Simulation summary

crystal & system & theory & remark & result \\
\hline
gaseous (CF3)2CHOH & name: hexafluoroisopropanol & G0W0@ωB97X-D3(BJ)//ωB97X-D3(BJ) & - & binding energy of occupied level 1 (counted from the highest, with levels of like energy grouped) 12.5 eV; binding energy of occupied level 2 (counted from the highest, with levels of like energy grouped) 14.0 eV; binding energy of occupied level 3 (counted from the highest, with levels of like energy grouped) 15.2 eV; binding energy of occupied level 4 (counted from the highest, with levels of like energy grouped) 15.8 eV; binding energy of occupied level 5 (counted from the highest, with levels of like energy grouped) 16.1 eV; binding energy of occupied level 6 (counted from the highest, with levels of like energy grouped) 16.2 eV \\
gaseous Ge(OMe)3 & name: trimethoxogermanium & G0W0@ωB97X-D3(BJ)//ωB97X-D3(BJ) & not checked against measurements & binding energy of occupied level 1 (counted from the highest, with levels of like energy grouped) 8.6 eV; binding energy of occupied level 2 (counted from the highest, with levels of like energy grouped) 10.5 eV; binding energy of occupied level 3 (counted from the highest, with levels of like energy grouped) 10.7 eV; binding energy of occupied level 4 (counted from the highest, with levels of like energy grouped) 11.2 eV; binding energy of occupied level 5 (counted from the highest, with levels of like energy grouped) 11.4 eV; binding energy of occupied level 6 (counted from the highest, with levels of like energy grouped) 11.6 eV \\
gaseous C2F3I & name: trifluoroiodoethylene & G0W0@ωB97X-D3(BJ)//ωB97X-D3(BJ) & - & binding energy of occupied level 1 (counted from the highest, with levels of like energy grouped) 9.6 eV; binding energy of occupied level 2 (counted from the highest, with levels of like energy grouped) 10.7 eV; binding energy of occupied level 3 (counted from the highest, with levels of like energy grouped) 11.6 eV; binding energy of occupied level 4 (counted from the highest, with levels of like energy grouped) 13.7 eV; binding energy of occupied level 5 (counted from the highest, with levels of like energy grouped) 16.1 eV; binding energy of occupied level 6 (counted from the highest, with levels of like energy grouped) 16.8 eV \\
gaseous V(OH)(OEt)3 & name: triethoxo(hydroxo)vanadium & G0W0@ωB97X-D3(BJ)//ωB97X-D3(BJ) & not checked against measurements & binding energy of occupied level 1 (counted from the highest, with levels of like energy grouped) 8.1 eV; binding energy of occupied level 2 (counted from the highest, with levels of like energy grouped) 10.1 eV; binding energy of occupied level 3 (counted from the highest, with levels of like energy grouped) 10.7 eV; binding energy of occupied level 4 (counted from the highest, with levels of like energy grouped) 11.0 eV; binding energy of occupied level 5 (counted from the highest, with levels of like energy grouped) 11.5 eV; binding energy of occupied level 6 (counted from the highest, with levels of like energy grouped) 11.8 eV \\
gaseous TiCl3(NHMe) & name: trichloro(methylamido)titanium & G0W0@ωB97X-D3(BJ)//ωB97X-D3(BJ) & not checked against measurements & binding energy of occupied level 1 (counted from the highest, with levels of like energy grouped) 10.2 eV; binding energy of occupied level 2 (counted from the highest, with levels of like energy grouped) 11.4 eV; binding energy of occupied level 3 (counted from the highest, with levels of like energy grouped) 11.9 eV; binding energy of occupied level 4 (counted from the highest, with levels of like energy grouped) 12.0 eV; binding energy of occupied level 5 (counted from the highest, with levels of like energy grouped) 12.4 eV; binding energy of occupied level 6 (counted from the highest, with levels of like energy grouped) 12.5 eV \\
gaseous TaO(NH2) & name: amidooxotantalum & G0W0@ωB97X-D3(BJ)//ωB97X-D3(BJ) & not checked against measurements; spin-contaminated & binding energy of occupied level 1 (counted from the highest, with levels of like energy grouped) 7.3 eV; binding energy of occupied level 2 (counted from the highest, with levels of like energy grouped) 11.1 eV; binding energy of occupied level 3 (counted from the highest, with levels of like energy grouped) 12.2 eV; binding energy of occupied level 4 (counted from the highest, with levels of like energy grouped) 12.4 eV; binding energy of occupied level 5 (counted from the highest, with levels of like energy grouped) 14.7 eV; binding energy of occupied level 6 (counted from the highest, with levels of like energy grouped) 17.5 eV \\
gaseous TeMePh & name: methyl(phenyl)tellurium & G0W0@ωB97X-D3(BJ)//ωB97X-D3(BJ) & - & binding energy of occupied level 1 (counted from the highest, with levels of like energy grouped) 7.4 eV \\
gaseous InHI2 & name: hydridodiiodoindium & G0W0@ωB97X-D3(BJ)//ωB97X-D3(BJ) & - & binding energy of occupied level 1 (counted from the highest, with levels of like energy grouped) 9.8 eV \\